{"formula": "U2Ir2In", "sg": "P4/mbm", "case": "(100) surface, 3.8 Å film", "xc": "PBEsol+SOC", "calculated band gap E_g [eV]": 0.00}
{"formula": "ScAu4 intermetallic", "sg": "I4/m", "case": "(001)-oriented surface, 4.0 Å slab", "xc": "HSE06 hybrid DFT", "calculated band gap E_g [eV]": 0.00}
{"formula": "Nb2Ni7", "sg": "C2/m", "xc": "rMS-RPBEl", "calculated band gap E_g [eV]": 0.00}
{"formula": "(100) ordered AlP0.6As0.4 surface", "sg": "C2", "case": "17.6 Å slab", "xc": "r2SCAN meta-GGA", "calculated band gap E_g [eV]": 0.70}
{"formula": "(11-20) ordered Hg0.5Zn0.5S surface", "sg": "R3m", "case": "5.9 Å slab", "xc": "mBEEF", "calculated band gap E_g [eV]": 1.93}
{"formula": "In2Ga2STe5", "sg": "Cm", "case": "(010) surface, 6.2 Å film", "xc": "HISS", "remark": "doubtful: the cells may differ in a second way, such as a distortion that only some of them made, so their differences needn't come from the stated change", "calculated band gap E_g [eV]": 2.16}
{"formula": "PdNi5", "sg": "P-62m", "case": "(10-10) surface, 11.3 Å film", "xc": "HSE06 hybrid DFT", "calculated band gap E_g [eV]": 0.00}
{"formula": "Zr2Ru3PdSi3 (zirconium ruthenium palladium silicide)", "sg": "Amm2", "xc": "HSE06 hybrid DFT", "calculated band gap E_g [eV]": 0.00}
{"formula": "CuAlSe2 (copper aluminum selenide)", "sg": "R3m", "case": "(11-20)-oriented surface, 11.9 Å slab", "xc": "DFT-LDA", "calculated band gap E_g [eV]": 0.51, "experiment": "bulk CuAlSe2 (I-42d): band gap 2.72 eV (298 K, direct)"}
{"formula": "RuB (ruthenium boride)", "sg": "I4_1md", "case": "(110)-oriented surface, 5.0 Å slab", "xc": "HSE06 hybrid DFT", "calculated band gap E_g [eV]": 0.00}
{"formula": "SrMg5Te2Se4", "sg": "C2", "xc": "evGW0@r2SCAN", "calculated band gap E_g [eV]": 2.69}
{"formula": "La3Cu intermetallic", "sg": "P4/mmm", "case": "(110)-oriented surface, 10.3 Å slab", "xc": "HSE06 hybrid DFT", "calculated band gap E_g [eV]": 0.00}
{"formula": "TaV5W6", "case": "(001) film, about 13 Å thick ({110} on the underlying cubic axes), with Hf for the outermost V", "xc": "HSE06 hybrid DFT", "calculated band gap E_g [eV]": 0.00}
{"formula": "Au3Sn3Bi intermetallic", "sg": "R-3", "xc": "HSE06 hybrid DFT", "calculated band gap E_g [eV]": 0.00}
{"formula": "V4NiGa intermetallic", "sg": "Cmmm", "case": "(010)-oriented surface, 6.2 Å slab", "xc": "r2SCAN meta-GGA", "calculated band gap E_g [eV]": 0.00}
{"formula": "FeCo5 intermetallic", "sg": "Cmmm", "case": "(010)-oriented surface, 10.5 Å slab", "xc": "r2SCAN meta-GGA", "calculated band gap E_g [eV]": 0.00}